crystal  space group  system  method  remark  result
amorphous InGaZnO4 of low density (5.24 g/cm³)  -  O atom (bonded to 1 Ga and 2 Zn; to 2 Ga and 1 Zn without the defect; 3.58 Å from the defect) at an O vacancy holding one H (charge -1; as H on metal; the missing O was bonded to 2 Ga and 1 Zn; nearest metals Ga at 1.7 Å, Ga at 1.8 Å, Zn at 3.1 Å, Zn at 3.3 Å and In at 3.4 Å)  r2SCAN  such values missed their lab check; a learned potential made the glass; metals trap two of the electrons, and in HSE06 such forms are almost never as stable as charge +1  ¹⁷O C_Q 4.90 MHz; ηQ 0.60
zincblende boron arsenide  -  Mg-for-B substitution (MgB)  HSE06  -  nearest-neighbor Mg-As distance (charge state 0) 2.32 angstrom; distance of the Mg atom from the lattice site, charge 0 0.05 angstrom; nearest-neighbor Mg-As distance (charge state -1) 2.30 angstrom; distance of the Mg atom from the lattice site, charge -1 0.01 angstrom
(2×2)-O_fcc/Ir(111) at θ_O = 0.25  -  C atom (bonded to 3 H and C) of intact adsorbed (1,3-cyclohexadiene)(methylcyclopentadienyl)iridium, areal coverage of 0.98 per square nanometer  r²SCAN on r²SCAN+rVV10 geometries  the hole is probably overscreened in this small cell  atoms-in-molecules (AIM) charge on C with the core vacancy present and its charge counted -1.15 e; change in adsorbate Bader electron population from the ground state to the core-hole state (overestimates electron transfer) 0.53
the reaction Co(CH2CHCH2)* + H* → Co* + CH3CHCH2* on Co/Si-terminated CoSi(100)  -  -  optB88-vdW//rev-vdW-DF2  this method puts whole depositions too far uphill  reaction energy with each species adsorbed separately 0.42 eV
Ru  P63/mmc  free-standing 1.22 nm thick (11-20) film, 9 atomic layers, 300 K, current along [0001]  PBEsol + non-self-consistent spin-orbit coupling on rescaled r²SCAN geometries  not checked against measurements; functionals differ widely on its moments  ballistic electrical conductance per unit transverse length 16.0 G₀/nm; ballistic conductance per unit cross-sectional area 1.02 ×10¹⁵ S/m²; ballistic conductance per unit area normalised by its bulk value 0.617; bulk-normalized conductivity (CRTA, same τ as bulk) 0.294
Mo(110) slab with a p(2×1) array of O adatoms in threefold-coordinated hollows (½ monolayer)  -  N atom (in C8H24N4Ta; bonded to 2 C and Ta; one of 3 alike) of reacted Ta(NMe2)5 (split into C8H24N4Ta (on Mo and O) and C2H6N (on Mo)), areal coverage of 0.89 per square nanometer  PBEsol ΔSCF on r²SCAN+rVV10 geometries  its lab check passed, but had no case like this; other products may be lower; the hole is probably overscreened in this small cell  N 1s core-level binding energy (CLBE, Fermi-level reference, aligned to one measured peak) 398.58 eV
gas-phase dissociative electron attachment e⁻ + MeNO2 → CH2NO2 + H⁻  -  parent molecule: nitromethane  r²SCAN-D4//ωB97X-D3(BJ)  not checked against measurements  thermodynamic threshold energy at 0 K 3.36 eV
amorphous phase of In-Ga-Zn-O with 1:3:6 cation stoichiometry  -  Zn atom (bonded to 4 O; 3.58 Å from the defect) at interstitial H (charge -1; as a hydroxyl; nearest metals Ga at 2.4 Å, Zn at 2.5 Å, Zn at 2.6 Å, Zn at 2.7 Å and Ga at 2.9 Å)  LAK on r²SCAN geometries  such values missed their lab check; a learned potential made the glass; metals trap two of the electrons, and in HSE06 such forms are almost never as stable as charge +1; includes a lasting rearrangement of the glass  QCC C_Q for Zn-67 -22.2 MHz